ZrMoSi [Pnma]
functional: DFT (r2SCAN)
E_f: -0.76 eV per atom

CaLaFeVO6 [No. 7]
functional: DFT (r2SCAN)
E_f: -2.89 eV per atom

MgGa2GeN4 [Pmn21]
functional: hybrid DFT (HSE06)
E_f: -0.59 eV per atom

Ta54B [P4/mmm], no spin
functional: DFT (r2SCAN)
E_f: 0.00 eV per atom

Sr2F5 [Ibam]
functional: DFT (r2SCAN)
E_f: -3.61 eV per atom

NiPt15Si8 [No. 119]
functional: DFT (r2SCAN)
E_f: -0.75 eV per atom

Yb2Fe3O7 [P63/mmc]
functional: DFT (r2SCAN)
E_f: -2.39 eV per atom

Pd5SnP [P4/mmm]
functional: DFT (r2SCAN)
E_f: -0.55 eV per atom

Sc5MgCo4 [No. 123]
functional: DFT (r2SCAN)
E_f: -0.27 eV per atom

ordered ScMg0.75Zn0.25 [No. 123]
functional: DFT (r2SCAN)
E_f: -0.12 eV per atom

ErAsSe [No. 62]
functional: r²SCAN+rVV10
E_f: -1.68 eV per atom

Zr2Fe3Ir [No. 194]
functional: DFT (r2SCAN)
E_f: -0.41 eV per atom

ZrGe3 [Cmcm]
functional: DFT (r2SCAN)
E_f: -0.37 eV per atom

In18Mo2ReO36 [P-3]
functional: DFT (r2SCAN)
E_f: -1.85 eV per atom

Sr2Au2Bi [No. 65]
functional: r²SCAN+rVV10
E_f: -0.87 eV per atom

InGaN2 [Pmc21]
functional: hybrid DFT (HSE06)
E_f: -0.21 eV per atom

BaMgO2 [No. 152]
functional: DFT (r2SCAN)
E_f: -2.81 eV per atom

GdTl [No. 123]
functional: DFT (r2SCAN)
E_f: -0.48 eV per atom

V8Co [No. 12]
functional: DFT (r2SCAN)
E_f: -0.06 eV per atom

CuZr4S8 [No. 156]
functional: DFT (r2SCAN)
E_f: -1.64 eV per atom

Ca2CrNbO6 [No. 14]
functional: DFT-PBEsol
E_f: -2.83 eV per atom

LiAg16Cu7P8S32 [No. 82]
functional: DFT (r2SCAN)
E_f: -0.32 eV per atom

Y16HgSi31 [Fmm2]
functional: DFT (r2SCAN)
E_f: -0.55 eV per atom

LuAl(BO3)2 [No. 148]
functional: hybrid DFT (HSE06)
E_f: -3.02 eV per atom

Ba4PdO6 [No. 167]
functional: DFT (r2SCAN)
E_f: -2.32 eV per atom

BaRh2B2 [No. 139]
functional: r²SCANh
E_f: -0.65 eV per atom

Lu31ScO32(O2)16 [No. 8]
functional: DFT (r2SCAN)
E_f: -3.19 eV per atom

cesium ferrate (Cs2FeO4) [No. 62]
functional: DFT (r2SCAN)
E_f: -1.58 eV per atom

Mg36MoIr17 [No. 123], NM calculation
functional: DFT (r2SCAN)
E_f: -0.29 eV per atom

Nb15CdB16 [No. 35]
functional: DFT (r2SCAN)
E_f: -0.72 eV per atom

Y7Cu2Te2 [No. 44]
functional: DFT (r2SCAN)
E_f: -0.67 eV per atom

La24Al7RhO48 [No. 8]
functional: DFT-PBEsol
E_f: -3.30 eV per atom